First-principles data

- Au$_5$Ag (Cmmm): DFT-PBEsol E$_f$ -0.03 eV/atom